Calculated properties

We ran r²SCAN + spin-orbit coupling on rhombohedral Ca3Ni8Pt (R-3m, #166) and found that its MAE density is 0.80 MJ/m³, its magneto-crystalline anisotropy energy E_MCA is 0.11 meV per magnetic atom, its μ₀H_K is 9.7 T, its hardness parameter κ is 4.83 and its theoretical maximum energy product is 9 kJ/m³. We ran r²SCAN + spin-orbit coupling on V12MnGe3 (Pmmm) and found that its MAE density is 0.013 MJ/m³ and its magneto-crystalline anisotropy energy E_MCA is 0.017 meV per magnetic atom. When CrFe3Ni12 (P4/mmm) is calculated with r²SCAN + spin-orbit coupling, the MAE density is 0.098 MJ/m³, the magneto-crystalline anisotropy energy E_MCA is 0.0067 meV per magnetic atom, the μ₀H_K is 0.18 T, the hardness parameter κ is 0.26 and the theoretical maximum energy product is 170 kJ/m³. We ran r²SCAN + spin-orbit coupling on cubic FeIrAl2 (Fm-3m, #225) and found that its MAE density is 1.02 MJ/m³ and its magneto-crystalline anisotropy energy E_MCA is 0.32 meV per magnetic atom.